Computed values

Compound & Space group & Case & Theory & Surface energy σ [J/m2] \\
\hline
Ba4PdAu & C2/c & (001) surface, 12.7 Å film & GGA-PBEsol & 0.35 \\